Simulation summary

(010)-oriented BaSr4O5 surface (Immm, No. 71), 10.4 Å film; MACE-MPA-0+D3(BJ) (machine-learned potential); surface energy per unit area 0.68 J m⁻²
beta-silicon nitride; r2SCAN+rVV10; calculated maximum bandgap in the neighbourhood of the Fermi energy 4.964 eV; calculated energy gap between occupied and unoccupied states 4.964 eV; vs experiment: Si3N4 (amorphous): band gap = 5.0 eV (approximate value)
(010)-oriented LiCoF4 surface (P21/c, No. 14), 7.2 Å film; DFT-r2SCAN (remark: not the ground state); EA 7.08 eV
Y2Re2AlSb (Amm2), (010) surface, 4.2 Å film; DFT-r2SCAN; mean density of states in a window of roughly ±0.2 eV centred on E_F 0.748 states/eV per atom
TaNbN2 (P-6m2, No. 187); DFT-PBEsol; lattice constant a 2.928 Å; unit cell dimension c 5.729 Å; calculated density 11.78 g/cc; mean nearest-neighbour distance 2.213 Å; minimum interatomic distance 2.211 Å
BiSbSeTe2 (P2/m, No. 10), 2D form, 1 layer; r2SCAN+D3(BJ); average electron effective mass 0.11 m_e
molybdenum diselenide, Fe substitutional on Mo in a sheet, 25% Fe; DFT-PBEsol; M_tot per cell 2 μB; maximum local spin moment 1.869 μB
Ag6ZnSn (Pmm2, No. 25), neutral antisite Ag on the Sn sublattice, 32-atom cell; PBE+D3; mean density of states in a window of roughly ±0.4 eV centred on E_F 0.289 states/eV per atom
HfTi2N3 (I4/mmm, No. 139); DFT-PBE; mean density of states in a window of roughly ±0.4 eV centred on E_F 0.380 states/eV per atom
ZrVS4 (P2/m, No. 10); PBE+D3(BJ); V/N 18.8 Å³ per atom
CoAuSi2 (Pmc21, No. 26); DFT-PBE (remark: without LO-TO splitting); highest phonon wavenumber at q = 0 (without LO–TO splitting) 380 cm^-1
(11-20)-oriented CoNiGe2Si2 surface (R-3m, No. 166), 3.9 Å film; PET-OMat-S (machine-learned potential); surface energy per unit area 1.16 J m⁻²
lithium bismuthate (R-3c, No. 167); DFT-PBEsol; lattice constant a 5.405 Å; unit cell dimension c 14.22 Å; calculated density 7.308 g/cc; mean nearest-neighbour distance 1.952 Å; average nearest-neighbor distance around Li (CN = 3) 1.912 Å
D019 MoCo3 (P63/mmc), (10-10) surface, 13.3 Å film; DFT-PBE; mean nearest-neighbour distance 2.467 Å; film thickness (nucleus to nucleus) 11.55 Å; minimum interatomic distance 2.427 Å
(0001)-oriented RuCo2 surface (P-3m1, No. 164), 6.2 Å film; DFT (LDA) (remark: doubtful: it includes the strain energy of another functional's geometry); surface energy per unit area 2.84 J m⁻²
PtHg2GaPb2 (R-3m, No. 166), Zn substitutional on Ga, 1 in 4; DFT-PBE; lattice constant a 4.723 Å; unit cell dimension c 24.23 Å; average of the 8 shortest interatomic distances from the doping site 2.903 Å; ΔV_atom/V_atom -0.939 %